Computed values

Crystal  Space group  Functional  Remark  Formation energy per atom [eV/atom]
TiZrMo4N6  P3m1  WC  doubtful: it includes the strain energy of another functional's geometry  -0.92